DFT-PBEsol run on Hf2Zr2CN3 (P-3m1) finished: volume per atom = 11.8 A^3/atom
DFT-PBEsol run on Ag3AuO2 (R-3m) finished: elastic tensor component C11 = 105.6 GPa, elastic tensor component C12 = 109.2 GPa, elastic tensor component C13 = 72.92 GPa, elastic tensor component C33 = 74.50 GPa, elastic tensor component C44 = 3.33 GPa
rVV10 run on W2MoS4Se2 (P-6m2) (remark: without LO-TO splitting) finished: maximum zone-center phonon frequency (no LO-TO splitting) = 409 cm⁻¹
hybrid DFT (HSE06) run on Mg2PbSiP4 (I-4) finished: calculated smallest direct gap = 2.041 eV, hole eff. mass (directional harmonic avg.) = 0.346 m_e
DFT (r2SCAN) run on YCuNiP2 (I-4m2) finished: near-Fermi-level density of states (DOS, window half-width ≈ 0.2 eV) = 0.465 states/eV per atom, direction-averaged Drude plasma frequency = 4.120 eV, Drude plasma frequency for light polarized in the basal plane = 3.536 eV, bare c-axis plasma frequency ωp,c = 5.091 eV, (ρλ)_avg over directions = 12.67 10⁻¹⁶ Ω m², basal-plane ρλ = 19.85 10⁻¹⁶ Ω m²
HISS run on A15 V3Ga (Pm-3n), +5.4% shear strain between [110] and [001] (remark: doubtful: the cells may differ in a second way, such as a distortion that only some of them made, so their differences needn't come from the stated change) finished: softest optical mode frequency at q = 0 (negative if unstable) = 103.8 cm⁻¹
r2SCAN+D4 run on Mg4ZnS3Se2 (Cm) finished: volume per atom = 23.1 A^3/atom
LDA (VWN) run on Hf2ZnN (R-3m) finished: near-Fermi-level density of states (DOS, window half-width ≈ 0.2 eV) = 0.448 states/eV per atom, mean magnitude of the group velocity on the Fermi surface = 4.088 10⁵ m/s
hybrid DFT (HSE06) run on BeCdSi2As4 (I-4), -1.5% [001] uniaxial strain finished: calculated smallest direct gap = 1.826 eV, ΔE vs. the undeformed cell = 1.276 meV/atom, uniaxial stress (+ tensile, − compressive) = -1.256 GPa
AK13 run on CdAlAsS (R3m), same cell size and shape as CdAlSbS finished: calculated band-gap energy = 2.10 eV
DFT-PBEsol run on scheelite lutetium orthovanadate, +1% biaxial strain parallel to (110) finished: static εr = 17.2
SevenNet-0 (machine-learned potential) run on CsRbGeF4Br2 (I-4m2) finished: Voigt–Reuss–Hill shear modulus = 2.14 GPa, E_VRH = 6.08 GPa, highest zone-center phonon frequency of the computed cell = 534.0 cm⁻¹, enthalpy of mixing ΔH_mix from the I4/mmm end members Rb2GeF4Br2 and Cs2GeF4Br2 = 3.885 meV/atom, Poisson's ratio (Hill) = 0.423, polycrystalline longitudinal elastic wave velocity vl = 2.145 km/s